First-principles data

LAK on r2SCAN geometries run on amorphous Ga-Zn oxide (Ga:Zn = 1:2), H atom (of a hydroxyl; nearest O at 0.971 and 1.97 Å; its O has Zn at 1.93 Å (which has 4 O), Zn at 1.97 Å (3 O)) at interstitial H (charge -1; as a hydroxyl; nearest metals Zn at 2.4 Å, Zn at 2.5 Å, Zn at 2.6 Å, Zn at 2.6 Å and Ga at 3.2 Å) (remark: such values missed their lab check, which had only other elements; a learned potential made the glass; metals trap two of the electrons, and in HSE06 such forms are almost never as stable as charge +1; includes a lasting rearrangement of the glass) finished: C_Q (e²qQ/h) of ²H = 0.276 MHz, quadrupolar asymmetry parameter ηQ = 0.03
r2SCAN run on InGaZnO4 in P2/m, tin–zinc complex (SnGa–ZnGa), cation-ordered cell, M = 1 μB at charge +1, M = 0 μB at charge 0 (remark: one charge would lose its carrier to a band; depends on the cell's size; such values missed their lab check) finished: effective phonon energy ħΩ in charge state +1, along the +1/0 configuration coordinate = 27 meV, lattice relaxation energy in charge state 0, starting from the relaxed structure of charge state +1 = 0.32 eV, Huang–Rhys S of the final charge state 0 after a vertical transition at the geometry of charge state +1 = 5.6, effective phonon energy ħΩ in charge state 0, along the +1/0 configuration coordinate = 34 meV, photoluminescence linewidth at 0 K for recombination of a conduction-band electron with the defect in charge state +1 = 0.34 eV
r2SCAN on r2SCAN+rVV10 geometries run on HfS2 (P-3m1) with Ta on 11.1% of the Hf sites (1.7×10²¹ cm⁻³), bulk layered crystal, periodic array of neutral dopants, at the undoped r2SCAN+rVV10 lattice, no spin-orbit coupling (remark: not checked against measurements; the mass is rough, as the band is strongly mixed) finished: v_doped/v_undoped (band velocity at the Fermi surface, supercell folding corrected) = 0.99
harmonic transition-state theory on optB88-vdW//rev-vdW-DF2 run on the reaction SiH3CH3* → SiH2CH3* + H* on Si-terminated NbSi2(10-12) precovered with 7.8 CH3 per nm², 1.53 nm² cell (remark: the same calculation in rev-vdW-DF2 missed its lab check on clean surfaces' barriers; the barrier may be far too high, as the path may not begin at the reactant's lowest pose; the surface itself rearranges; the layer rearranges into a higher form than its reference, and a lower one may exist; may include a further rebuilding of the surface; any barrier to entering the layer is left out) finished: log10 of the reactive sticking coefficient at 300 °C, neglecting site blocking by the layer = -6.4
LDA run on Ge,Ce-codoped polar orthorhombic Hf0.5Zr0.5O2 (Pca2₁) with 6.25% Ge and 6.25% Ce on the cation sites, zero stress, one Hf14Zr14Ge2Ce2O64 special quasirandom structure (SQS) (remark: not checked against measurements) finished: direction-averaged optical permittivity = 5.46
LAK on r2SCAN geometries run on ZnTe (F-43m) with P on 3.12% of the Te sites (5.6×10²⁰ cm⁻³), periodic array of neutral dopants, at the undoped r2SCAN+rVV10 lattice, no spin-orbit coupling (remark: the same calculation in HSE06 missed its lab check) finished: calculated doping-induced band gap change between the host-like band edges = -0.037 eV
rev-vdW-DF2 run on surface-bound NH3 on the mixed Al/Ru-terminated (110) plane of RuAl, slab cell with a surface area of 1.01 nm² (remark: not checked against measurements) finished: average adsorption energy per adsorbate at a coverage of 1.0 nm⁻² (negative if bound) = -1.07 eV, average adsorption energy per adsorbate at a coverage of 2.0 nm⁻² (negative if bound) = -1.00 eV, average adsorption energy per adsorbate at a coverage of 3.0 nm⁻² (negative if bound) = -0.92 eV, average adsorption energy per adsorbate at a coverage of 3.9 nm⁻² (negative if bound) = -0.87 eV, average adsorption energy per adsorbate at a coverage of 4.9 nm⁻² (negative if bound) = -0.78 eV, average adsorption energy per adsorbate at a coverage of 5.9 nm⁻² (negative if bound) = -0.71 eV
r2SCAN + T-matrix and Boltzmann transport run on Si, substitutional molybdenum dopant (MoSi), defect charge -1, spin moment 1 μB, 1×10²⁰ defects per cm³, phonon-electron scattering not included (remark: this method missed its lab check on dopants that give free carriers; leaves out scattering by the defect's spin or reorientation; sensitive to a small gap between the defect's levels) finished: lattice thermal conductivity κL at 300 K for a boundary mean free path of 20 nm = 12.9 W/mK, lattice thermal conductivity κL at 300 K for a boundary mean free path of 100 nm = 24.0 W/mK, lattice thermal conductivity κL at 300 K for a boundary mean free path of 1000 nm = 37.1 W/mK
TASK run on interstitial C near the interface of nitrided SiO2 on the polar faces of 4H-SiC, 5.6 Å into the amorphous SiO2 from interface 2, the C face, (000-1), of 4H-SiC against nitrided SiO2, bonded to 2 O + 1 Si at charge +2, bonded to 1 O + 2 Si at charge -2 (remark: one site in one model; includes a wider rearrangement of the stack; not converged with the cell's size; the same calculation in HSE06 missed its lab check) finished: defect level (+2/0) above EV of 4H-SiC = 0.20 eV
r2SCAN on HSE06 geometries run on alpha-Al2O3 in R-3c, F on O's site next to N on O's site, charge -1, spin 1/2, about C1 symmetry, nucleus: O with 4 Al at 1.84 to 2.09 Å, 2.09 Å from the atom with the most spin (remark: this charge is never the stable one) finished: electric quadrupole interaction constant eQV_zz/h of O-17 = 2.37 MHz, local spin population from Voronoi analysis = 0.034 electrons
r2SCAN run on MgO, boron–scandium complex (BMg–ScMg), in the q = +2 charge state finished: mean Bader charge on 2 O atoms at 3.7 Å from the defect centre = -1.61 e, Bader charge on a single Mg atom at 4.2 Å from the defect centre = 1.66 e, Bader charge on a single O atom at 4.4 Å from the defect centre = -1.66 e
HSE06-D3(BJ)//r2SCAN+rVV10 run on hydrogen-passivated Si0.5Ge0.5(100)-2×1 surface with a single H bonded to every dimer atom, etch step (*Ge)(*Si)Ge(OH)2 + H2O(g) → (*Si)Ge(OH)3 + *GeH (H2O breaking the Ge-Ge back bond; once the site has reacted with 1 H2O), the Ge atom with initial neighbours O 1.79 Å, O 1.80 Å, Si 2.40 Å, Ge 2.44 Å, cleaving its 2.44 Å bond, 1.22 nm² slab cell (remark: not checked against measurements; one random arrangement of the alloy) finished: initial-state adsorption energy Ead (negative for binding) = -0.47 eV, product energy relative to the separated reactants = 0.38 eV
DD-PBE0 on r2SCAN geometries run on atomic Ni incorporated interstitially in a-C:H ([H] = 36 at.%), charge q = +1, EF − E_VBM = Eg/2, mean of the per-cell minimum-energy sites (remark: not checked against measurements; the glass is a bond-switching model) finished: E_sol (ref. free Ni atom) = -1.53 eV
HSE06 on r2SCAN geometries run on SiC in P6_3mc, substitutional Ta on the Si site at the C core of the vacancy Frank partial, 4H polytype, b = 1/4[0001], u = ⟨11-20⟩, stacking-fault plane (0001), lowest-energy core model found, linear defect density 1 per 12.3 Å (remark: the same calculation in r2SCAN missed its lab check in Si) finished: defect–dislocation interaction energy at defect charge q = +1, with attraction counted as positive = 1.96 eV, defect–dislocation interaction energy at defect charge q = 0, with attraction counted as positive = 2.62 eV
PBEsol on rescaled r2SCAN geometries (VASP) run on Al3Sc in Pm-3m, Cu_Al at the (111) CTB, reflection twin (remark: not checked against measurements) finished: segregation energy at the site closest to the fault plane (negative = bound) = -0.107 eV
PBEsol on r2SCAN geometries run on Sb2Te3, primary knock-on antimony atom, tetradymite structure, 6-fold coordinated by Te, 140-atom supercell at 0 K, r2SCAN+rVV10 lattice constants, recoil ~3° from [000-1] and 49° from a bond direction, impact parameter 2.3 Å with the Sb atom 4.0 Å ahead, single trajectory at 5.76 eV recoil energy (remark: not checked against measurements) finished: excess potential energy ΔE_pot over the pristine lattice at the trajectory's highest-energy snapshot = 4.59 eV
LDA run on a bilayer of MoSSe (S-Mo-Se from the bottom) on MoSSe (Se-Mo-S from the bottom) sliding from AbA BcB to AbA CaC stacking, under a vertical pressure of 1 GPa, sites lettered from the bottom, anions in capitals (remark: not checked against measurements) finished: monolayer C11^2D = 135.2 N/m, monolayer C12^2D = 29.4 N/m
r2SCAN run on interstitially incorporated Ni in H-containing amorphous SiBCN (8% H), charge state +1, averaged over the lowest-energy site in each cell (remark: the glass is a bond-switching model; the guest binds to a flaw of the glass in some cells; charge or spin leaves the guest in some cells) finished: net atomic charge of Ni from Bader analysis = 0.27 e, total spin moment M_tot = 1 μB
ωB97M-V/SMD//B3LYP-D4 with 12 explicit outer waters run on reaction [TaO(OH)3(H2O)2] + C6H9NO6 ⇌ [Ta(C6H6NO6)(OH)2(H2O)] + 3 H2O in aqueous solution, ligand, in any protonation state: nitrilotriacetate (remark: not checked against measurements, and ωB97M-V/SMD's mean absolute error on binding constants is 2.5 log units; a structure keeps a stray imaginary mode) finished: log K at 25 °C = 11.4, standard molar Gibbs energy of reaction at 25 °C = -64.9 kJ mol⁻¹
HSE06 on r2SCAN+rVV10 geometries run on ZrO2 (polar orthorhombic Pca2₁) doped with Ga on 6.25% of the cation sublattice and charge-balanced by vacancies on 1.56% of O sites, 0% biaxially strained (001) film, disorder represented by a single Zr30Ga2O63 SQS, concerted polarization flip via Pbcm as the oxygens pass between cations from one side of their plane to the other (remark: not checked against measurements) finished: ΔEsw (switching barrier) = 163.0 meV per formula unit
r2SCAN+rVV10 run on I/Nb(110) with 3.3 I atoms nm⁻² adsorbed on the originally clean surface, 0.92 nm² slab cell (remark: from a provisional projection) finished: initial mean ICOHP of intact Nb–Nb backbonds, surface Nb later bonded to 1 added I = -2.13 eV, avg. ICOHP (Nb–Nb back bonds, intact), after modification, surface Nb bound to 1 added I = -2.04 eV
harmonic transition-state theory on rev-vdW-DF2 run on surface reaction RhCl(CO)2_ads → Rh(CO)2_ads + Cl_ads on Rh(111) with 11.9 × 10¹⁴ cm⁻² of preadsorbed Al, slab cell with a surface area of 1.01 nm² (remark: this method missed its lab check on clean surfaces' barriers; the search may have missed a lower arrangement of the layer; may be too fast, as any rise to the separated fragments isn't counted) finished: reactive sticking coefficient at 300 °C (log10) = 0.0
r2SCAN+rVV10 run on mixed H/Cl-terminated Ge(111), made from the one-H-per-top-Ge-atom surface by replacing 2.4 H per nm² with Cl, removal of one surface atom as GeCl(g), 1.25 nm² slab cell (remark: not checked against measurements; an upper bound) finished: lowest removal energy found among the sites, with any ligands supplied by the surface = 5.01 eV
transition-state theory with Eckart tunneling on r2SCAN-D4//ωB97X-D3(BJ) run on the gas-phase ligand exchange Ta((CH3)3CN)(N(CH3)2)3 + BH3 → TaH((CH3)3CN)(N(CH3)2)2 + BH2N(CH3)2 (remark: not checked against measurements; in ωB97M-V at 300 °C it's limited by collisions, so only an upper bound; overstated, as the saddle lies below the reactants) finished: log10 k at 100 °C (high-pressure limit, k in cm³ molecule⁻¹ s⁻¹) = -9.2, log10 k at 200 °C (high-pressure limit, k in cm³ molecule⁻¹ s⁻¹) = -9.2, log10 k at 300 °C (high-pressure limit, k in cm³ molecule⁻¹ s⁻¹) = -9.1, log10 k at 400 °C (high-pressure limit, k in cm³ molecule⁻¹ s⁻¹) = -9.1
r2SCAN run on zircon-type HfSiO4, silicon–yttrium complex (SiHf–YHf), in the q = -1 charge state (remark: such values missed their lab check; the frozen core may make Si's shifts 10 to 20% too large) finished: initial-state shift in Si 2p core-electron binding energy (ΔCEBE) from its perfect-crystal value, for a single atom 1.6 Å from the defect center = 2.52 eV, initial-state shift in Si 2p core-electron binding energy (ΔCEBE) from its perfect-crystal value, for a single atom 2.8 Å from the defect center = 0.05 eV, initial-state shift in Si 2p core-electron binding energy (ΔCEBE) from its perfect-crystal value, for a single atom 4.4 Å from the defect center = -0.82 eV
harmonic transition-state theory on optB88-vdW//rev-vdW-DF2 run on the reaction Ir(EtCp)(chd)* → Ir(EtCp)* + chd* on Ir(111) precovered with 5.0 O per nm², 1.61 nm² cell, chd: 1,3-cyclohexadiene (remark: the same calculation in rev-vdW-DF2 missed its lab check on clean surfaces' barriers; an adsorbed state may be short-lived; the path may rise further; only an estimate, as no saddle converged; may be too fast, as any rise to the separated fragments isn't counted) finished: log10 k_fwd (s⁻¹) at 200 °C = 11.3, log10 k_fwd (s⁻¹) at 300 °C = 11.3, log10 k_fwd (s⁻¹) at 400 °C = 11.3
PBEsol ΔSCF on r2SCAN+rVV10 geometries run on pristine C54 TiSi2(001), surface Ti atom (bonded to 8 Si, and to S of the adsorbate; 0.1 Å below the adsorbate-free surface's top heavy atom) beside reacted SOCl2 (split into S (on Si and Ti), O (on Si and Ti) and 2 × Cl (on Ti)), adsorption density 0.64 nm⁻² (remark: its lab check passed, but had no case like this; the thin slab distorts; the surface is metastable, as it has a lower form; its calibration, in a metal, may not carry over; other products may be lower) finished: Ti 2p3/2 binding energy (referenced to the Fermi level, calibrated to one measured line) = 453.79 eV
r2SCAN run on near-interface Si vacancy bearing 4 H atoms in the HfO2/Si(001) stack, 3.1 Å beneath the top (001) surface of Si in contact with HfO2, interface 1 (remark: one site in one model; includes a wider rearrangement of the stack; not checked against measurements) finished: binding energy (positive if bound) relative to 4 separate atoms of interstitial H 7.9 Å into the Si (Fermi level at the CBM of Si) = 8.22 eV
RPBE run on single Mn atom adsorbed at an A-type, square-microfaceted step of Mg(0001) (remark: the adatom is metastable, as it's lower once it enters or rearranges the surface) finished: energy at the lower step edge relative to the terrace = -0.777 eV
PBEsol ΔSCF on r2SCAN+rVV10 geometries run on W(110)-(2×1) with 0.5 ML of O in threefold hollow sites, Cl atom (in Cl3Hf; bonded to Hf, and to W of the surface) of reacted HfCl4 (split into Cl3Hf (on O and W) and Cl (on W)), adsorption density 0.88 nm⁻² (remark: not checked against measurements; other products may be lower) finished: BE(Cl 2p3/2) + Φ(adsorbate-free surface) − BE(Cl 2p3/2, Cl bonded to Hf in HfCl4 gas) = -1.94 eV
RPBE//r2SCAN+rVV10 run on (101)-oriented alpha-cristobalite SiO2 with a silanol number of 4.9 OH/nm2 (all single silanols), reaction O-H* + La(iPrCp)3 → O-La(iPrCp)2* + iPrCpH (first ligand exchange), A_cell = 1.63 nm² (remark: r2SCAN+rVV10 missed its lab check on barriers; crowded by its periodic images) finished: ΔE‡ relative to the adsorbed reactants = 0.76 eV, barrier height measured from the separated reactants = 1.21 eV, ΔE‡_rev (adsorbed products → TS) = 0.79 eV
harmonic transition-state theory on optB88-vdW//rev-vdW-DF2 run on Co(CO)3(NO)* ⟶ Co(CO)2(NO)* + CO* on Co/Si-terminated CoSi(100) with a prior CO areal density of 3.4 per nm², slab cell with a surface area of 1.17 nm² (remark: the same calculation in rev-vdW-DF2 missed its lab check on clean surfaces' barriers; an adsorbed state may be short-lived; it may split as it lands; no saddle, as the path falls straight to the products; may be too fast, as any rise to the separated fragments isn't counted; further bonds break past the saddle) finished: log10 k_fwd (s⁻¹) at 200 °C = 12.2, log10 k_fwd (s⁻¹) at 300 °C = 12.2, log10 k_fwd (s⁻¹) at 400 °C = 12.3